{"formula": "RhPt5", "sg": "P4/mmm", "xc": "r²SCAN", "lattice parameter a [Å]": 2.762, "lattice constant c [Å]": 11.82}
{"formula": "hexagonal RuIr3 intermetallic", "sg": "P6_3/mmc", "xc": "r2SCAN+SOC", "volume [Å³ per atom]": 14.1}